Simulation summary

monoclinic ordered Sn₀.₅Ge₀.₅O₂ (P2₁/c), +1% biaxial strain parallel to (001), zero out-of-plane strain by DFT (PBEsol) => mean distance to the nearest neighbour 1.927 Å, shortest distance from Ge to its first shell of neighbours 1.882 Å, longest distance from Ge to its first shell of neighbours 1.977 Å